Simulation summary

Task: estimate the PET-OMat-S (machine-learned potential) result for Fe4Co (I4/mmm).
Answer: formation enthalpy -0.03 eV/atom

Q: What does RPBE give for the potassium lanthanum tin oxide KLaSn2O6 (P4/mmm) (remark: doubtful: it includes the strain energy of another functional's geometry)?
A: The formation enthalpy is -1.90 eV/atom.

Q: What does PET-OMAD-S (machine-learned potential) give for GeSiC2 (R3m)?
A: The formation enthalpy is 0.25 eV/atom.

Q: What does LAK give for the cobalt nickel silicide Co3Ni5Si8 (Pm) (remark: doubtful: it includes the strain energy of another functional's geometry)?
A: The formation enthalpy is -0.27 eV/atom.

Task: estimate the DFT-PBE result for GeSn4C (Imm2).
Answer: formation enthalpy 0.59 eV/atom

Task: estimate the DFT-PBEsol result for In4NPAs2 (Cm) (remark: doubtful: it includes the strain energy of another functional's geometry).
Answer: formation enthalpy -0.10 eV/atom

Q: What does DFT-PBEsol give for Ni3SeO6 (R3)?
A: The formation enthalpy is -0.74 eV/atom.

Q: What does PBE+U give for the strontium lanthanum nickel oxide Sr2LaNi4O8 (Amm2)?
A: The formation enthalpy is -2.05 eV/atom.

Task: estimate the MACE-MPA-0 (machine-learned potential) result for PtAgCuAl (Pmmm).
Answer: formation enthalpy -0.38 eV/atom

Task: estimate the DFT-PBE result for the titanium niobium hydride TiNbH4 (R-3m) (remark: doubtful: it includes the strain energy of another functional's geometry).
Answer: formation enthalpy -0.37 eV/atom

Task: estimate the DFT (LDA) result for PbSiSe3 (R3m) (remark: doubtful: it includes the strain energy of another functional's geometry).
Answer: formation enthalpy -0.29 eV/atom

Task: estimate the SCAN result for the tungsten phosphide WP (P63mc) (remark: doubtful: it includes the strain energy of another functional's geometry).
Answer: formation enthalpy 0.23 eV/atom